According to LAK on r²SCAN geometries, an O atom (neighbours Zn at 1.98 Å (which has 4 O), In at 2.05 Å (4 O), In at 2.11 Å (5 O); 2.74 Å from the defect) at an O vacancy (charge +1; the missing O was bonded to 1 In and 2 Ga; nearest metals Ga at 1.7 Å, In at 1.8 Å, Ga at 2.5 Å, Zn at 3.4 Å and In at 3.4 Å) in a-InGaZnO4 (low density, 5.53 g/cc) (remark: not checked against measurements; a learned potential made the glass; this form is never the stable one in HSE06) has an isotropic ¹⁷O hyperfine coupling of -45.7 MHz, a principal ¹⁷O hyperfine value (smallest in size) of -29.7 MHz, a principal ¹⁷O hyperfine value (middle in size) of -30.0 MHz and a principal ¹⁷O hyperfine value (largest in size) of -77.3 MHz.